Calculated properties

| Crystal | Symmetry | Method | Result |
|---|---|---|---|
| monoclinic CsNa2Cl3·2H2O | No. 15 | DFT-r2SCAN | zz component of the Cs electric-field-gradient tensor in its principal axis system -5.92 ×10²¹ V/m²; η of the EFG at Cs 0.68; magnitude of CQ(Cs) 0.491 MHz; max. NQR freq. (Cs) 0.100 MHz; zz component of the O electric-field-gradient tensor in its principal axis system -14.0 ×10²¹ V/m²; η of the EFG at O 0.79 |
| YRu2RhC | P4/mmm | DFT-r2SCAN | nearest-neighbour Rh–C distance 2.06 Å; nearest-neighbour Ru–C distance 2.07 Å; nearest-neighbour Y–Ru distance 2.92 Å |
| monoclinic Ba3Pd4Zn2 | No. 12 | DFT-r2SCAN | average Bader charge of Ba 1.17 e; average Bader charge of Pd -0.88 e; average Bader charge of Zn 0.00 e |
| monoclinic Au2Pd8Rh | No. 12 | DFT-r2SCAN | average atomic basin volume of rhodium from Bader analysis 14.7 Å³; average atomic basin volume of palladium from Bader analysis 15.0 Å³; average atomic basin volume of gold from Bader analysis 17.0 Å³ |
| YbAl2Cl8 | I41/acd | r2SCAN+rVV10 | volume per atom 28.0 A^3/atom |
| rhombohedral Hf4O24P6Sr | No. 148 | DFT-r2SCAN | average atomic basin volume of strontium from Bader analysis 19.1 Å³; average atomic basin volume of hafnium from Bader analysis 9.9 Å³; average atomic basin volume of phosphorus from Bader analysis 2.7 Å³; average atomic basin volume of oxygen from Bader analysis 16.8 Å³ |
| LaMg6Ni6 | Immm | DFT-r2SCAN | volume per atom 15.7 A^3/atom |
| Ta4ZnC2P | P-6m2 | DFT-r2SCAN | ΔHf -0.64 eV per atom |